Calculated properties

| compound | space group | case | functional | result |
|---|---|---|---|---|
| CuRb₅As₂ | #166 | - | MACE-MPA-0 (machine-learned potential) | modulus of rigidity (Hill average) 4.62 GPa; E_VRH 12.58 GPa; elastic stiffness constant C11 27.16 GPa; elastic stiffness constant C12 12.03 GPa; elastic stiffness constant C13 5.13 GPa; elastic stiffness constant C33 37.43 GPa |
| Sn₂MgP₂ | #166 | - | PET-MAD-S 1.6 (machine-learned potential) | modulus of rigidity (Hill average) 29.24 GPa; E_VRH 71.40 GPa; elastic stiffness constant C11 102.2 GPa; elastic stiffness constant C12 28.74 GPa; elastic stiffness constant C13 25.20 GPa; elastic stiffness constant C33 47.82 GPa |
| BiCs₂F₆ | #225 | - | PBEsol | modulus of rigidity (Hill average) 4.85 GPa; E_VRH 12.98 GPa; elastic stiffness constant C11 19.85 GPa; elastic stiffness constant C12 9.99 GPa; elastic stiffness constant C44 4.80 GPa; polycrystalline Poisson's ratio ν (Hill average) 0.337 |
| FeNa₂H₄ | #139 | - | PET-OMat-S (machine-learned potential) | modulus of rigidity (Hill average) 38.45 GPa; E_VRH 90.09 GPa; elastic stiffness constant C11 113.3 GPa; elastic stiffness constant C12 23.66 GPa; elastic stiffness constant C13 16.83 GPa; elastic stiffness constant C33 77.99 GPa |
| delta-UGd₆O₁₂ | - | - | PBEsol | modulus of rigidity (Hill average) 59.65 GPa; E_VRH 157.0 GPa; elastic stiffness constant C11 226.5 GPa; elastic stiffness constant C12 121.3 GPa; elastic stiffness constant C13 88.34 GPa; elastic stiffness constant C33 233.3 GPa |
| Co₂MnTi | #123 | - | MACE-MPA-0 (machine-learned potential) | modulus of rigidity (Hill average) 71.08 GPa; E_VRH 188.3 GPa; elastic stiffness constant C11 282.4 GPa; elastic stiffness constant C12 86.05 GPa; elastic stiffness constant C13 161.8 GPa; elastic stiffness constant C33 232.0 GPa |
| Sn₂Cu | #225 | - | HSE12s | modulus of rigidity (Hill average) 12.06 GPa; E_VRH 34.08 GPa; elastic stiffness constant C11 101.3 GPa; elastic stiffness constant C12 46.97 GPa; elastic stiffness constant C44 6.51 GPa; polycrystalline Poisson's ratio ν (Hill average) 0.413 |
| AlGaPd₂Co₂Mn₂ | #115 | - | PET-OMat-S (machine-learned potential) | modulus of rigidity (Hill average) 60.25 GPa; E_VRH 159.6 GPa; elastic stiffness constant C11 261.5 GPa; elastic stiffness constant C12 58.73 GPa; elastic stiffness constant C13 133.2 GPa; elastic stiffness constant C33 188.2 GPa |
| Ni₆PdFe | #123 | - | PBEsol | modulus of rigidity (Hill average) 98.46 GPa; E_VRH 257.4 GPa; elastic stiffness constant C11 376.3 GPa; elastic stiffness constant C12 110.1 GPa; elastic stiffness constant C13 182.8 GPa; elastic stiffness constant C33 297.7 GPa |
| ZnAg₃Y₄ | #123 | - | PET-MAD-S 1.6 (machine-learned potential) | modulus of rigidity (Hill average) 29.42 GPa; E_VRH 76.76 GPa; elastic stiffness constant C11 95.87 GPa; elastic stiffness constant C12 50.94 GPa; elastic stiffness constant C13 49.94 GPa; elastic stiffness constant C33 96.22 GPa |
| Al₂InGaN₄ | #12 | using the ScInAl₂N₄ cell parameters | PET-OMat-S (machine-learned potential) | modulus of rigidity (Hill average) 92.64 GPa; E_VRH 233.9 GPa; polycrystalline Poisson's ratio ν (Hill average) 0.262; polycrystalline longitudinal elastic wave velocity v_l 6.964 km s⁻¹; shear sound speed (polycrystalline) 3.953 km s⁻¹; Debye temperature from elastic constants 601.2 K |
| RbCuCrTe2 | I-4m2 | - | MACE-MPA-0 (machine-learned potential) | modulus of rigidity (Hill average) 13.18 GPa; E_VRH 33.02 GPa; elastic stiffness constant C11 52.11 GPa; elastic stiffness constant C12 7.38 GPa; elastic stiffness constant C13 13.57 GPa; elastic stiffness constant C33 30.73 GPa |